Computed values

## amorphous-phase InGaZnO4, O atom (of a hydroxyl; neighbours Zn at 1.94 Å (which has 4 O), Zn at 1.95 Å (4 O), In at 2.56 Å (4 O); H at 0.995 Å; 1.0 Å from the defect) at interstitial H (charge -1; as a hydroxyl; nearest metals Zn at 2.4 Å, Zn at 2.4 Å, Zn at 2.4 Å, Zn at 2.9 Å and Zn at 3.0 Å)
r²SCAN ΔSCF results
remark: a learned potential made the glass; metals trap two of the electrons, and in HSE06 such forms are almost never as stable as charge +1; includes a lasting rearrangement of the glass; without the cell's charged background, about 0.2 eV higher per unit of positive charge
O 1s core-level shift (CLS) from the mean O binding energy in the pristine film: 0.85 eV

## cubic Y2O3 (space group Ia-3), Si on Y's site next to interstitial O, charge +1, on the Y site with 6 O at 2.25 to 2.33 Å, atom: O with 1 O at 1.47 Å, 1 Si at 1.75 Å and 2 Y at 2.62 to 2.82 Å, part of the defect
HSE06 ΔSCF on r²SCAN geometries results
remark: such values missed their lab check
O 1s binding energy shift with respect to the pristine bulk: 4.01 eV

## alpha-quartz SiO2 (space group No. 154), nearest-neighbor As(Si)–F(O) pair, charge 0, atom: O with 1 Si at 1.63 Å and 1 As at 1.79 Å, 1.7 Å from the defect
HSE06 ΔSCF on r²SCAN geometries results
remark: such values missed their lab check
O 1s binding energy shift with respect to the pristine bulk: -0.76 eV

## monoclinic ZrO2 (space group No. 14), Sn(Zr) center, charge 0, atom: O with 1 Sn at 2.10 Å and 3 Zr at 2.20 to 2.33 Å, 2.1 Å from the defect
PBEsol ΔSCF on r²SCAN geometries results
remark: such values missed their lab check
ΔEB(O 1s) relative to the same site in the perfect lattice: 0.10 eV
O 1s core-level shift with respect to the site-averaged pristine bulk value: 0.32 eV